Computed values

Within r²SCAN with half a core hole, an O atom (neighbours Zn at 1.92 Å (which has 4 O), In at 2.04 Å (5 O), In at 2.07 Å (6 O), Ga at 2.33 Å (5 O)) in non-crystalline In–Ga–Zn oxide with [In]:[Ga]:[Zn] = 2:1:1 (quenched, defect-free, sample ID 6, 1 eV broadening applied, energy calibrant: measured ZnO peak) (remark: not checked against measurements; a learned potential made the glass) is found to have a peak cross-section of the O K-edge absorption (1st of 4 peaks) of 0.97 Mb, a peak cross-section of the O K-edge absorption (2nd of 4 peaks) of 1.00 Mb, a peak cross-section of the O K-edge absorption (3rd of 4 peaks) of 0.84 Mb and a peak cross-section of the O K-edge absorption (4th of 4 peaks) of 0.54 Mb.

An O atom (neighbours Ga at 1.85 Å (which has 5 O), In at 2.05 Å (5 O), In at 2.12 Å (5 O); 2.39 Å from the defect) at an O vacancy (charge +2; the missing O was bonded to 3 In and 1 Ga; nearest metals In at 2.2 Å, Ga at 2.2 Å, In at 2.3 Å, In at 2.5 Å and In at 3.3 Å) in amorphous ternary oxide containing indium and gallium in a mole ratio of 3 to 1 (broadening of 1 eV, energy axis shifted so the ZnO peak matches experiment) was studied in LAK with a full core hole on r²SCAN geometries (remark: such values missed their lab check; a learned potential made the glass; the structure isn't a minimum in HSE06), where its onset of the O K-edge absorption (where the cross-section reaches 0.25 Mb) equals 531.50 eV, its centroid of the O K-edge absorption (over 528 to 548 eV) equals 539.02 eV, its peak energy of the O K-edge absorption (1st of 5 peaks) equals 533.8 eV, its peak energy of the O K-edge absorption (2nd of 5 peaks) equals 536.5 eV, its peak energy of the O K-edge absorption (3rd of 5 peaks) equals 538.7 eV and its peak energy of the O K-edge absorption (4th of 5 peaks) equals 542.4 eV.

The reaction B-O + H2S → B-SH + H-O of one molecule with one B-O bond in Si28B6P4O75 glass (a borophosphosilicate with Si, B and P in the atomic proportions 14:3:2) (one typical site, d(B–O) = 1.36 Å, ∠B–O–Si = 137°, attacked B coordination 3 O, leaving O coordination 1 B + 1 Si) was studied in r²SCAN+rVV10 (remark: not checked against measurements; the glass is a bond-switching model), where its energy of the molecule beside the bond before it reacts (relative to the free gas and the empty glass) equals 0.05 eV.

An H that isn't a hydroxyl's at an O vacancy holding one H (charge 0; with one electron trapped on metals) in amorphous In-Ga oxide (In:Ga = 1:5) was studied in LAK on r²SCAN geometries (remark: not checked against measurements; a learned potential made the glass; such forms are almost never the stable ones; some sites may ionize in a larger cell; some sites aren't minima in HSE06; some sites have a separate and much higher structure than the next lower charge's), where its isotropic ¹H hyperfine coupling (mean over 25 sites) equals 45 MHz, its isotropic ¹H hyperfine coupling (lowest of 25 sites) equals 3.0 MHz, its isotropic ¹H hyperfine coupling (highest of 25 sites) equals 264 MHz, its scatter (1σ) of the isotropic ¹H hyperfine coupling (over 25 sites) equals 61 MHz, its isotropic ¹H hyperfine coupling (mean over the 6 sites where it's bonded to 1 Ga) equals 45 MHz and its isotropic ¹H hyperfine coupling (mean over the 9 sites where it's bonded to 2 Ga) equals 27 MHz.

Within HSE06-D3(BJ)//r²SCAN+rVV10, the reaction ZrCl* + 3 F* → Zr vacancy + ZrF3Cl(g) at a top Zr atom (originally bonded to 6 F; already out on the surface, 6.4 Å from its lattice site) on surface-fluorinated monoclinic ZrO2(-111) (F coverage: 18.0 atoms/nm²) (on a reconstructed surface, cell area 1.33 nm²) (remark: not checked against measurements; the surface has many rebuilt forms, and lower ones may exist; the surface is metastable, as it has a lower form) is found to have a desorption energy of the etch product of 2.46 eV.

an adlayer of Me-amd on Al/Cu-terminated θ-CuAl2(101) (1.41 nm² cell, Me-amd: N,N'-dimethylacetamidinate) was studied in r²SCAN+rVV10//rev-vdW-DF2 (remark: not checked against measurements; the surface itself rearranges), where its mean formation energy per adsorbate (2.1 per nm², against CH4(g), NH3(g) and H2(g)) equals 3.41 eV and its mean formation energy per adsorbate (2.8 per nm², against CH4(g), NH3(g) and H2(g)) equals 3.47 eV.

An O atom (bonded to 3 In; 3.48 Å from the defect) at an O vacancy (charge +2; the missing O was bonded to 3 In; nearest metals In at 2.0 Å, In at 2.1 Å, In at 2.2 Å, In at 3.4 Å and In at 3.6 Å) in In2O3 in the amorphous state was studied in DFT-r2SCAN (remark: such values missed their lab check; a learned potential made the glass), where its quadrupole coupling C_Q of ¹⁷O equals 5.54 MHz and its field-gradient asymmetry η equals 0.29.

An O atom (bonded to 3 Ga at 1.84 to 1.97 Å) (the lower in coupling of 2 such) in Ga2O3 in the amorphous state (melt-quench model no. 7, without defects) was studied in DFT-r2SCAN (remark: such values missed their lab check; a learned potential made the glass), where its quadrupole coupling C_Q of ¹⁷O equals 5.51 MHz and its field-gradient asymmetry η equals 0.72.

Within HSE06 on r²SCAN geometries, an O atom (neighbours Ga at 1.88 Å (which has 4 O), Ga at 1.93 Å (3 O), Zn at 2.07 Å (4 O), Zn at 2.09 Å (4 O); 3.27 Å from the defect) at an O vacancy holding one H (charge 0; as H on metal; the missing O was bonded to 1 Ga and 2 Zn; nearest metals Ga at 1.8 Å, Zn at 1.9 Å, Zn at 1.9 Å, Zn at 3.2 Å and Zn at 3.3 Å) in amorphous ternary oxide containing gallium and zinc in a mole ratio of 1 to 5 (remark: a learned potential made the glass; it may ionize in a larger cell; this form is never the stable one in HSE06) is found to have a net s spin on the atom (in its PAW sphere) of 0.011 electrons and a net p spin on the atom (in its PAW sphere) of 0.047 electrons.

Within r²SCAN+rVV10, the reaction GaCl2* + H* → GaCl* + HCl(g) (elimination from an adsorbed fragment; the group's Cl leaves with the other site's H) at two bonded surface atoms (In-H and N-GaCl2) on otherwise uncovered (10-10) surface of InN (slab model with a 1.61 nm² lateral cell) (remark: the saddle covers only part of the step; the surface rearranged as it relaxed) is found to have a Cl-H distance at the transition state (a bond that the reaction forms) of 4.03 Å, a Ga-Cl distance at the transition state (a bond that the reaction breaks) of 2.30 Å, a In-H distance at the transition state (a bond that the reaction breaks) of 1.89 Å and a lower bound on the transition state's imaginary frequency of 106 cm-1.

Within r²SCAN-D4/SMD//B3LYP-D4, the aqueous cleavage of the Ga-N bond of [Ga(OH)3-NH2]⁻ (a cluster model of GaN in an alkali) by F⁻ (3 further explicit waters, etchant at 1 mol/L, a path on which the metal first binds the new group) (remark: this method missed its lab check; continuum solvation is poor at so high a charge; includes the metal's uptake of water; the metal may hold too few waters) is found to have a Gibbs energy of the first transition state relative to the separated reactants (Ga-F forms, 25 °C) of 28.6 kJ/mol.

Within ωB97X-D3(BJ), the homogeneous gas-phase silylation step TaI5 + Si2Cl6 → Ta(SiCl3)I4 + SiCl3I is found to have a Si-I distance (new bond in the second product) of 2.39 Å, a Si-I Mayer bond order (new bond in the second product) of 1.24 and a Hirshfeld charge on the Si in the second product of 0.29 e.

Within RPBE on rescaled rev-vdW-DF2 geometries, one Ga atom filling a single Si vacancy 2.6 Å beneath the Si/Ti-terminated (0001) facet of Ti5Si3 (remark: the same calculation in rev-vdW-DF2 missed its lab check on pure metals) is found to have a substitution energy (Ga taken from gaseous GaH3 minus 3/2 H2, Si returned to solid Si) of -0.31 eV and a segregation energy (from the like site 5.1 Å deep, negative if this site is favored) of -0.03 eV.

Within ωB97X-D3(BJ), the gas-phase protolysis Cu(dmap)2 + HCOOH → Cu(HCOO)(dmap) + Hdmap (Hdmap: 1-dimethylamino-2-propanol, dmap: 1-dimethylamino-2-propoxide) is found to have a Cu-O distance (reacting bond in the first reactant) of 1.88 Å, a Cu-O Mayer bond order (reacting bond in the first reactant) of 1.17, a Hirshfeld charge on the Cu in the first reactant of 0.57 e, a H-O distance (reacting bond in the second reactant) of 0.97 Å and a H-O Mayer bond order (reacting bond in the second reactant) of 0.95.

Within HISS, a single F-for-O substitution in an amorphous oxide with cation composition In:Ga:Zn = 5:1:3 (O site originally coordinated by Zn (2.10 Å) and three In (2.10, 2.12 and 2.33 Å)) (remark: a learned potential made the glass; not checked against measurements; one site in one model) is found to have a Fermi level, counted upwards from the conduction band minimum, at which the ion takes two electrons and parts into a neutral O vacancy and a distant ion (charge +1) of 0.35 eV.

Within HSE06 on r²SCAN geometries, an O atom (bonded to 1 In and 3 Zn; 3.39 Å from the defect) at an O vacancy (charge 0; the missing O was bonded to 2 In and 1 Zn; nearest metals Zn at 1.6 Å, In at 1.7 Å, In at 1.8 Å, In at 3.3 Å and Zn at 3.6 Å) in amorphous ternary oxide containing indium and zinc in a mole ratio of 1 to 2 (remark: such values missed their lab check; a learned potential made the glass) is found to have a quadrupole coupling C_Q of ¹⁷O of 3.28 MHz.